DFT results

Calculations on an ordered monolayer of the alcohol C10H5F17O (R-OH → RO* + H*, R = 1H,1H,2H,2H-perfluorodecyl, H* on a surface anion) on unmodified WO₃(001) in the monoclinic phase (packing density 1.84 molecules/nm², 1 per supercell) with optB88-vdW on rev-vdW-DF2 geometries (remark: not checked against measurements; protons moved, so the layer isn't quite the equation's product) yield a grafting energy per molecule from the vapour onto the ungrafted surface (favourable when negative) of -2.39 eV.
With RPBE//rev-vdW-DF2, we obtain for MoHCp adsorbed on Si-terminated hexagonal MoSi2(10-11) (remark: the same calculation in rev-vdW-DF2 missed its lab check) a formation energy (reference species: Mo(s), CH₄(g), H₂(g)) of 5.15 eV.
With r²SCAN with a full core hole, we obtain for an O atom (neighbours In at 2.04 Å (which has 4 O), In at 2.06 Å (5 O), In at 2.09 Å (5 O); 2.54 Å from the defect) at an O vacancy (charge 0; the missing O was bonded to 2 In and 1 Ga; nearest metals Ga at 1.6 Å, In at 2.2 Å, In at 2.6 Å, Ga at 3.0 Å and In at 3.6 Å) in a-InGaO (In:Ga = 3:1) (remark: such values missed their lab check; a learned potential made the glass) a shift in the O K-edge absorption threshold with respect to the same atom without the defect of -0.49 eV and a defect-induced shift of the same atom's O K-edge absorption centroid of 0.08 eV.
Calculations on an interstitial C atom (Cᵢ) in m-HfO₂ (spin magnetic moments of 1 and 0 μB in charge states +3 and +2, respectively, metastable in charge state +3) with DD-r²SCAN (remark: one charge is never the lowest (negative U)) yield a configuration coordinate displacement ΔQ for the +3/+2 transition of 3.03 amu^½ Å and a peak atomic displacement for the +3/+2 charge-state pair of 0.19 Å.
Calculations on substitutional Sn on the Ge site (Sn(Ge)) in zincblende Ge₀.₅Si₀.₅ (ordered model, charge q = 0) with DFT (r2SCAN) yield an interatomic separation r(Sn-Si) for the 4 Si atoms closest to Sn of 2.54 Å and a Sn–Si stretching force constant for the 4 nearest Si neighbors of 7.8 eV/Å².
With r²SCAN + T-matrix and Boltzmann transport, we obtain for substitutional Gd on the Al site (Gd(Al)) in α-Al₂O₃ (uncharged defects, concentration 1×10^20 cm^-3) (remark: this method missed its lab check) an average phonon-defect scattering rate at 2 THz due to the mass difference only of 2.6 ns⁻¹, an average phonon-defect scattering rate at 3 THz due to the mass difference only of 31 ns⁻¹, an average phonon-defect scattering rate at 4 THz due to the mass difference only of 400 ns⁻¹, an average phonon-defect scattering rate at 6 THz due to the mass difference only of 100 ns⁻¹, an average phonon-defect scattering rate at 8 THz due to the mass difference only of 73 ns⁻¹ and an average phonon-defect scattering rate at 12 THz due to the mass difference only of 43 ns⁻¹.
Calculations on an ordered alloy with C on 1 of 8 N sites in AlN (P63mc) (wurtzite structure, neutral Al8N7C cell of symmetry Cm, in shear on (10-10) along [-12-10], other stresses relaxed) with DFT (r2SCAN) (remark: the cell distorts with no load, and only one orientation of that was followed) yield an energy increase ΔE relative to the unsheared crystal at 21% shear strain of 146.1 meV atom⁻¹, an energy increase ΔE relative to the unsheared crystal at 22.8% shear strain of 166.5 meV atom⁻¹ and an energy increase ΔE relative to the unsheared crystal at 24.5% shear strain of 186.7 meV atom⁻¹.
Calculations on CH₃ adsorbed on the CH-precovered (6.4 nm⁻²), Al/Ni-terminated NiAl(110) surface (in-plane cell area 0.94 nm²) with r²SCAN+rVV10//rev-vdW-DF2 (remark: the same calculation in rev-vdW-DF2 missed its lab check on clean surfaces; the layer rearranges into a lower form than its reference) yield a ΔE_ads (negative for stable adsorption) of -1.74 eV and a ΔE_ads relative to the clean surface (positive = weaker adsorption) of -0.05 eV.
With transition-state theory on r²SCAN on r²SCAN+rVV10 geometries, we obtain for one H2O molecule in OSG (SiCOH) with two methyl groups per three Si atoms (modeled as Si₂₇C₁₈O₄₅H₅₄) (remark: not checked against measurements; the glass is a bond-switching model; uncertain by an order of magnitude or more; a real film may be far more permeable; in some cells a lower path may be missing, or the top is approximate, as no saddle converged) a dilute-gas permeability at 200 °C (log10 of the value in mol/(m s Pa), median of 5 cells) of -15.3 and a dilute-gas permeability at 400 °C (log10 of the value in mol/(m s Pa), median of 5 cells) of -15.0.
With scalar-relativistic MP2, we obtain for an isolated neutral He–W atom pair (lowest-lying state found, measured from the free-atom dissociation limit) (remark: not checked against measurements) a potential energy of interaction with the atoms 0.1 Å apart of 9148.0 eV, a potential energy of interaction with the atoms 0.125 Å apart of 6256.5 eV, a potential energy of interaction with the atoms 0.15 Å apart of 4474.5 eV, a potential energy of interaction with the atoms 0.2 Å apart of 2480.2 eV, a potential energy of interaction with the atoms 0.25 Å apart of 1501.9 eV and a potential energy of interaction with the atoms 0.3 Å apart of 978.7 eV.
With PBE0-D3(BJ)//ωB97X-D3(BJ), we obtain for the gas-phase ion-pair formation e⁻ + BF(OH)2 → BF(OH)⁺ + OH⁻ + e⁻ (remark: not checked against measurements) a thermochemical onset at 0 K of 12.30 eV.
Calculations on charge-compensated Al/Ti co-doped polar orthorhombic HfO₂ (Pca2_1) with Al on 12.5% and Ti on 6.25% of cation sites and vacancies on 3.12% of O sites (no applied stress, random alloy modelled by one Hf₂₆Al₄Ti₂O₆₂ SQS, single-domain, axis convention: 1 the longest axis, 3 parallel to P on the fluorite-referenced branch) with r²SCAN+rVV10 (remark: not checked against measurements; the polar phase is strongly distorted) yield a film piezoelectric modulus d33,f under substrate clamping, along c of -6.51 pm/V.
Calculations on the Ir(CO)/Ir(111) adsorption system with rev-vdW-DF2 yield a minimum Ir(ads)-Ir(surf) bond distance of 2.50 Å, a r(Ir–C) within the adsorbate of 1.85 Å and a r(C–O) within the adsorbate of 1.16 Å.
Calculations on the reaction Ru(acac)2(CO)2* → Ru(CH3C(O)CC(CH3)O)(acac)(CO)2* + H* on Al-terminated RuAl(100) (acac: acetylacetonate) with harmonic transition-state theory on RPBE//rev-vdW-DF2 (remark: a bond is so stretched that an adsorbate may be little more than its pieces) yield a 300 °C reverse rate constant per site at unit coverages, log10(k/s⁻¹) of -9.0.
Calculations on the reaction Hf(NMe2)4 → Hf(NMe2)3* + NMe2* (Hf(NMe2)4 = tetrakis(dimethylamido)hafnium) at a full inhibitor layer of ethanol (bound by EtOH → C2H5O* + ½ H2; 4.7 per nm²) on clean copper (111) surface (A = 1.48 nm² per cell) with r²SCAN+rVV10 (remark: not checked against measurements; from a constrained structure, not a true saddle; includes a rearrangement of the surface; the inhibitors move aside, over an unknown barrier) yield an E_TS relative to the separated reactants of 0.65 eV and a reaction barrier from the adsorbed state of 1.29 eV.
With r²SCAN+rVV10, we obtain for tricarbonyl(2,3-dimethylbutadiene)ruthenium adsorbed on a full inhibitor layer of acetylacetone (enol) (bound by Hacac + NH2* → C5H7O2* + NH3; 3.4 per nm²) on amorphous Si3N4 with 4.3 NH2 and 4.3 NH per nm² (1.16 nm² cell) (remark: not checked against measurements; one patch of a glass that a learned potential made; the slab has a lower form) an energy of molecular adsorption, with negative values meaning bound of -0.59 eV.
With r²SCAN+rVV10, we obtain for the reaction Ru(tmm)(CO)3 → C7H5O3Ru* + H* (by C-H scission; Ru(tmm)(CO)3 = tricarbonyl(trimethylenemethane)ruthenium) at a full inhibitor layer of pyridine (bound by pyridine → C5H4N* + ½ H2; 4.6 per nm²) on clean molybdenum (110) surface (A = 1.54 nm² per cell) a Bader atomic charge of the Mo atom taking part in the reaction, at the transition state of 0.44 e, a Bader atomic charge of the C atom taking part in the reaction, at the transition state of -0.58 e and a Bader atomic charge of the H atom taking part in the reaction, at the transition state of -0.21 e.
With rev-vdW-DF2, we obtain for dissociation of adsorbed SiCl₃I into SiCl₃* and I* on Si-terminated Mo₃Si(110) (remark: not checked against measurements; an adsorbed state has a lower form, perhaps behind a barrier) an energy of reaction with all species adsorbed separately of -1.45 eV.
Calculations on substitutional B on the Si site at the (4,2) single Shockley stacking fault on the (0001) plane in SiC (P6₃mc, no. 186) (6H polytype, Zhdanov stacking sequence running towards the silicon face, in the -1 charge state) with DFT (r2SCAN) (remark: not checked against measurements) yield a dopant segregation energy at the site closest to the fault plane, taken from the side of the polar fault with the lower dopant energy, negative values meaning segregation is favored of -0.019 eV and a minimum segregation energy over sites near the planar fault, for the side of the polar fault on which the defect has the lower energy, negative if bound to the fault of -0.041 eV.
With HSE06 on r²SCAN geometries, we obtain for an O atom (bonded to 1 Ga and 3 Zn; 2.88 Å from the defect) at an O vacancy holding one H (charge +1; as H on metal; the missing O was bonded to 1 In, 1 Ga and 2 Zn; nearest metals Ga at 2.0 Å, Zn at 2.2 Å, Zn at 2.4 Å, In at 3.0 Å and Ga at 3.1 Å) in InGaZnO₄ in the amorphous state (remark: such values missed their lab check; a learned potential made the glass) a ¹⁷O QCC (C_Q) of 1.53 MHz.
With r²SCAN+rVV10, we obtain for the reaction O-SiMe3* + O3 → O-SiMe2(CH2-OOOH)* (oxidant's insertion; following O-H* + SiMe3(NMe2) → O-SiMe3* + HNMe2; the grafted Si is bonded to one O of the surface) on SiO₂(101) surface (α-cristobalite) bearing 4.9 OH/nm² as single silanols (A = 1.63 nm² per surface cell) a zero-point vibrational energy (ZPVE) correction to the barrier height, measured from the adsorbed state of -0.17 eV, a zero-point energy correction to the transition-state energy relative to the separated reactants of -0.14 eV, a ZPE contribution to the adsorption energy of the precursor state before reaction of 0.03 eV and a ZPE contribution to the overall reaction energy, from the separated reactants to the product of 0.14 eV.
Calculations on gaseous TeO2Br2⁺ (doublet, cation of: dibromodioxotellurium) with ωB97X-D3(BJ) yield a net atomic charge of tellurium in the Hirshfeld scheme of 0.85 e, a lowest Hirshfeld (stockholder) charge at any one oxygen centre of -0.25 e, a highest q_Hirshfeld among the O atoms of -0.03 e, a lowest Hirshfeld (stockholder) charge at any one bromine centre of 0.21 e, a highest q_Hirshfeld among the Br atoms of 0.22 e and a Hirshfeld spin population on the Te atom of 0.03.
Calculations on Si randomly substituted for Mo in Mo₂N (I4₁/amd, no. 141) (12.0 defects per 100 lattice sites, i.e. 18% of the Mo sublattice) with DFT-PBEsol (remark: the perfect host distorts too; even the perfect host changes shape in PBEsol, so it may not keep this structure; a cell changed shape, which a film might not allow) yield a crystal density of 8.66 g cm⁻³ and a relative volume difference from the pristine crystal with the same number of sites (uncertain by 0.5 percentage points or more) of -2.4 %.
Calculations on Ca-substituted perovskite SrTiO₃ (4 Ca on Sr sites per 8 formula units) (one quasi-random cell, (001) film at -1% biaxial strain, space group Pm) with r²SCAN+rVV10 (remark: not checked against measurements; for one orientation of the dopants) yield an average length of the bonds to strontium of 2.657 Å, a min. Sr bond length of 2.469 Å, an effective coordination number of Sr of 10.1, a maximum Sr displacement from the ideal position of 0.12 Å, an average length of the bonds to calcium of 2.526 Å and a min. Ca bond length of 2.317 Å.
With DD-PBE0, we obtain for Cl occupying the oxygen site in amorphous 1:3:2 In-Ga-Zn oxide (average over sites, Fermi energy at the conduction band bottom, with respect to ½Cl₂ and ½O₂) (remark: a learned potential made the glass; not checked against measurements; some of its traps are shallow in r2SCAN, and may ionise in a larger cell) a formation energy at charge -1 of 2.51 eV.
With ωB97M-V/SMD//B3LYP-D4 with 12 explicit outer waters, we obtain for the ligand substitution [Cu(H₂O)₆]²⁺ + C₂F₃O₂⁻ ⇄ [Cu(C₂F₃O₂)(H₂O)₅]⁺ + H₂O in aqueous medium (ligand, in any protonation state: trifluoroacetate) (remark: this method missed its lab check; the method's mean absolute error on like measurements is 1.8 log units) a log10 of the stability constant at 25 °C of 2.7 and a standard Gibbs free energy of reaction at 25 °C of -15.2 kJ/mol.
With PBE0-D3(BJ)//ωB97X-D3(BJ), we obtain for the gas-phase ion-pair formation e⁻ + SiMe2(NEt2) → SiMe(NEt2)⁺ + CH3⁻ + e⁻ (remark: not checked against measurements) a thermochemical onset at 0 K of 9.44 eV.
Calculations on CH3C(CH3)O adsorbed on Si-terminated C49-TiSi2(021) (axes a < c < b) with optB88-vdW//rev-vdW-DF2 (remark: the same calculation in rev-vdW-DF2 missed its lab check on binding energies; the surface itself rearranges) yield a harmonic Gibbs free energy of adsorption at 10 Pa and 200 °C of -0.12 eV, a harmonic Gibbs free energy of adsorption at 10 Pa and 300 °C of 0.17 eV and a harmonic Gibbs free energy of adsorption at 10 Pa and 400 °C of 0.46 eV.
Calculations on an In atom (bonded to 6 O; 3.45 Å from the defect) at interstitial H (charge -1; as a hydroxyl; nearest metals Zn at 2.3 Å, Zn at 2.5 Å, In at 2.6 Å, In at 2.6 Å and In at 2.9 Å) in amorphous multicomponent oxide with In, Ga and Zn cations in a mole ratio of 3:1:2 with DFT (r2SCAN) (remark: not checked against measurements; a learned potential made the glass; it may ionize in a larger cell; metals trap two of the electrons, and in HSE06 such forms are almost never as stable as charge +1; without the cell's charged background, about 0.2 eV higher per unit of positive charge; with the core hole its sign may differ) yield an initial-state In 1s core-level binding energy shift relative to the In average in the defect-free film of -0.10 eV and an initial-state ΔBE(In 1s) vs. the same atom without the defect of 0.24 eV.
With r²SCAN+rVV10//rev-vdW-DF2, we obtain for the reaction Pt(MeCp)(CH3)2* → Pt(MeCp)(CH3)* + CH3* on Si-terminated PtSi(011) (axes b < a < c) (remark: the same calculation in rev-vdW-DF2 missed its lab check; the barrier may be far too high, as the path may not begin at the reactant's lowest pose) a reaction barrier measured from the adsorbed reactant of 0.79 eV.
With r²SCAN+rVV10, we obtain for the reaction Ru(C6H6)(chd) → RuC12H14(H)* (in which its Ru-C bond parts, with what it took from the surface in brackets; Ru(C6H6)(chd) = (benzene)(1,3-cyclohexadiene)ruthenium) on Si(100)-(2×1):H with one H per dimer atom (A = 1.18 nm² per cell) (remark: not checked against measurements) an energy change of reaction from isolated reactants to adsorbed products of -0.51 eV.
With r²SCAN+rVV10 with HSE06 band edges, we obtain for substitutional Ti on the W site (Ti(W)) in 2H-WSe₂ (remark: a lower state may be missing; this method missed its lab check) an upper limit of the stable charge-state range of 0.00 e.